| Formula | Space group | Case | experiment | Method | Remark | Workfunction [eV] |
|---|---|---|---|---|---|---|
| ScZrN2 (1 1 0) surface | P4/mmm, #123 | 9.0 Å thick | - | DFT (LDA) | doubtful | 2.68 |
| Au2GaSn2 | Cmc21 | (010) surface, 13.0 Å film | - | DFT-HSE06 | - | 4.22 |
| hcp elemental tin (11-20) surface | P6_3/mmc, #194 | 10.1 Å thick | Sn (white tin, I41/amd): work function 4.4 eV | vdW-DF2 | - | 4.28 |
| TiNi4P2 (0 0 1) surface | P4_2/mnm, #136 | 7.0 Å thick | - | DFT-PBEsol | - | 4.81 |
| SrMgZnGe2 | I-4m2 | (100) surface, 8.8 Å film | - | DFT-HSE06 | - | 3.25 |
| Ni3In | P63/mmc | (10-10) surface, 9.1 Å film | - | DFT-PBEsol | - | 4.50 |
| TaNbNi (0 1 0) surface | Fddd, #70 | 4.2 Å thick | - | DFT-PBEsol | - | 4.14 |
| pyrite-type rhodium(IV) oxide (1 1 0) surface | - | 5.1 Å thick | - | DFT-r2SCAN | - | 5.81 |
| FePt4 | I4/m | (100) surface, 9.2 Å film | - | HSE12s | - | 5.00 |
| RhSn4 (1 1 0) surface | I4_1/acd, #142 | 6.6 Å thick | - | DFT-HSE06 | - | 4.40 |
| TaNbVW (1 1 0) surface | F-43m, #216 | 9.0 Å thick | - | r2SCAN+SOC | - | 4.72 |
| CoFe (0 1 0) surface | Cmme, #67 | 7.9 Å thick | - | DFT-PBEsol | - | 5.04 |
| Au3AgIn5 (1 0 0) surface | I-4m2, #119 | 9.2 Å thick | - | DFT-HSE06 | - | 4.19 |
| TaW2Mo (1 1 0) surface | Fm-3m, #225 | 4.5 Å thick | - | DFT-PBEsol | - | 4.60 |
| CaPtCuGa2 (1 0 0) surface | I-4m2, #119 | 8.2 Å thick | - | DFT (LDA) | - | 3.92 |
| Ag3Cu7 (1 1 0) surface | P4/mmm, #123 | 8.0 Å thick | - | DFT-r2SCAN | - | 4.59 |
| CaSc2Pd2 | P4/mbm | (100) surface, 3.9 Å film | - | DFT-HSE06 | - | 3.30 |
| MgPt2Ga (10-10) surface | P6_3/mmc, #194 | 11.0 Å thick | - | DFT-r2SCAN | - | 4.47 |
| NiSnSb | R-3m | (0001) surface, 21.1 Å film | - | DFT-PBEsol | - | 4.56 |
| ScNbB3 (0 0 1) surface | Cmcm, #63 | 10.9 Å thick | - | r2SCAN+D3(BJ) | - | 3.79 |
| Pd2Cu3Ga8 (0 1 0) surface | Cmmm, #65 | 6.1 Å thick | - | DFT-PBEsol | - | 4.56 |
| Hf4RuRh3 (1 0 0) surface | I4/mmm, #139 | 4.5 Å thick | - | DFT (LDA) | - | 3.85 |
| WPd4 (10-11) surface | R-3m, #166 | 9.5 Å thick | - | r2SCAN+SOC | - | 4.70 |
| YbAu2Si2 (1 0 0) surface | I4/mmm, #139 | 6.4 Å thick | - | SG4 | - | 4.24 |
| Nb3Cr (1 1 0) surface | Fm-3m, #225 | 6.7 Å thick | - | DFT (LDA) | - | 4.80 |
| Ru3Ir2Ni (11-20) surface | P3m1, #156 | 4.0 Å thick | - | DFT-PBEsol | - | 4.73 |
| SrPdAuAs2 | - | film with its surfaces parallel to the (100) planes, film thickness ~9 Å, plane indexed on the ordered lattice | - | HISS+SOC | - | 4.20 |
| AlTiSiN (10-10) surface | P6_3mc, #186 | 12.3 Å thick | - | DFT-PBEsol | doubtful: a label or description may not fit the structure that was computed | 3.97 |
| Y3PdCu2 (1 1 0) surface | P4/mmm, #123 | 4.9 Å thick | - | HISS | - | 3.04 |
| SrMg2Rh (0 0 1) surface | Cmcm, #63 | 16.0 Å thick | - | SOGGA | - | 3.29 |
| Y4Ru3Ni | - | film with its surfaces parallel to the (100) planes, parent-cubic {110} orientation, thickness of about 7 Å, with replacement of the outermost nickel by cobalt | - | DFT-r2SCAN | doubtful | 3.66 |
| Ba8AuIn2 | C2/m | (110) surface, 11.2 Å film | - | DFT-r2SCAN | - | 2.38 |